Calculated properties

formula, space group, system, theory, remark, result, experimental value
Rb2TiBr4I2, #12, "(010) surface, 15.0 Å thick film", DFT (PBEsol), -, ionization potential 5.98 eV, -
Hg7STe6, I-4m2, "neutral Hg-on-Te antisite (site 3 of 3), 28-atom cell", r2SCAN meta-GGA, -, mean outward shift of the defect site's first shell of neighbours 0.027 Å; largest shift of a host atom 0.064 Å, -
Pd2B, #58, "(001) surface, 4.7 Å thick film", r2SCAN+SOC, -, work function 4.77 eV, -
Zr5FePt2, Pbam, -, rMS-RPBEl, doubtful: it includes the strain energy of another functional's geometry, formation energy -0.61 eV/atom, -
MnFe2Ni, #156, -, HSE12s, -, magnetic moment 2.83 μB/atom, -
CoPdGe2Si2, #160, -, HSE06 hybrid DFT, doubtful: it includes the strain energy of another functional's geometry, formation energy -0.16 eV/atom, -
ordered GaTeBr0.5I0.5, #8, -, BLYP+D3(BJ), -, calculated widest gap near the Fermi level 0.923 eV; calculated gap between filled and empty levels 0.923 eV, -
2H-SnS2, P-3m1, -, r2SCAN+rVV10, -, volume 23.0 Å³/atom, -
Zr4TiZn, #65, -, DFT (PBEsol), -, elastic Debye temperature 266.4 K, -
CuAuAgIn2Sn, Pmm2, -, DFT-LDA, -, calculated band gap 0.00 eV, -
CaC2-type barium peroxide, -, "substitutional scandium on the barium site (ScBa), doped with 12.5% scandium", r2SCAN meta-GGA, -, net spin moment of the cell 1 μB; largest spin moment on one atom 0.657 μB, -
RbAgO2, C2/c, -, HSE06 hybrid DFT, -, lattice constant a 7.008 Å; lattice constant b 9.256 Å; lattice constant c 5.808 Å, -
Sr8MgIn2, Immm, "Al substituting for In, 1 in 6", r2SCAN meta-GGA, -, lattice constant a 5.750 Å; lattice constant b 9.734 Å; lattice constant c 16.41 Å; mean distance from the doped site to its 10 nearest neighbours 3.664 Å; change in volume per atom -0.398 %, -
MnGaGe, #129, "substitutional copper on the germanium site (CuGe), sublattice concentration 1/8", rVV10, doubtful, net spin moment of the cell 14.63 μB, -
Sb3AsS6, #26, -, HISS, -, calculated smallest direct gap 1.767 eV, -
ScHfCo2, #123, -, DFT (PBEsol), -, formation energy -0.40 eV/atom, -
Ba2Ta2O7, Cmcm, "neutral Ba vacancy (12-fold site), 44-atom cell", HSE06 hybrid DFT, "doubtful: the moment doesn't fit the electron count, so bands are partly filled on this k-mesh", calculated widest gap near the Fermi level 4.049 eV; calculated gap between filled and empty levels 0.000 eV; net spin moment of the cell 0.500 μB; largest spin moment on one atom 0.171 μB, -
KTlO2, #166, "(11-20) surface, 8.6 Å thick film", SevenNet-0 (machine-learned potential), -, surface energy 0.52 J/m2, -
C49 zirconium disilicide, -, "(100) surface, 3.7 Å thick film", HSE06 hybrid DFT, -, work function 4.32 eV, ZrSi2 (Cmcm): work function = 3.8 eV (298 K)
Ti5GeSb2, #140, "(101) surface, 4.6 Å thick film", PET-OMat-S (machine-learned potential), -, surface energy 1.19 J/m2, -
MgYNi2Si2, #164, "(10-10) surface, 7.0 Å thick film", DFT (PBEsol), -, surface energy 2.14 J/m2, -
LuTaO4, P2/c, "P substituting for O (4-fold site), 1 in 16", DFT (PBEsol), -, net spin moment of the cell 1 μB; largest spin moment on one atom 0.417 μB, -
Au5Ag4Zn, #123, -, DFT (PBEsol), -, density of states within about 0.2 eV of the Fermi level 0.254 states/eV per atom; shear modulus (Hill average) 30.96 GPa; Young's modulus (Hill average) 86.75 GPa; elastic constant C11 198.6 GPa; elastic constant C12 108.6 GPa; elastic constant C13 133.1 GPa, -
La3GaO, #123, "(110) surface, 5.3 Å thick film", r2SCAN meta-GGA, -, density of states within about 0.2 eV of the Fermi level 0.816 states/eV per atom, -
NpS (neptunium monosulfide), #221, "neutral sulfur vacancy (VS), 32-atom supercell", r2SCAN meta-GGA, -, density of states within about 0.4 eV of the Fermi level 1.009 states/eV per atom; spin polarisation near the Fermi level 76.22 %; net spin moment of the cell 75.71 μB; largest spin moment on one atom 4.400 μB, -
orthorhombic cadmium stannate, -, "substitutional germanium on the cadmium site (GeCd), sublattice concentration 1/8", r2SCAN+D3(BJ), -, substitution energy 1.24 eV, -
Au7Ag5, C2/m, "(010) surface, 13.0 Å film", HSE06 hybrid DFT, -, calculated band gap 0.00 eV, -
BaMgAu2Zn, #119, "(100) surface, 4.3 Å thick film", DFT-LDA, doubtful: it includes the strain energy of another functional's geometry, surface energy 1.06 J/m2, -
Ga2PAs, Pmc21, "Al substituting for Ga (site 4 of 4), 12.5% Al", HSE06 hybrid DFT, -, lattice constant a 3.943 Å; lattice constant b 7.889 Å; lattice constant c 11.13 Å; mean distance from the doped site to its 4 nearest neighbours 2.410 Å; change in volume per atom 0.053 %, -
Ag6SiSO8, #141, "substitutional hafnium on the silver site (HfAg) (4-fold site), sublattice concentration 1/12", HSE06 hybrid DFT, doubtful, net spin moment of the cell 0.000 μB; largest spin moment on one atom 0.000 μB, -
SrCuZn3, #63, "(100) surface, 9.0 Å thick film", r2SCAN+D3(BJ), -, surface energy 1.08 J/m2, -
Fe2CuAl3, #123, "(110) surface, 4.1 Å thick film", r2SCAN meta-GGA, -, magnetic moment 0.87 μB/atom, -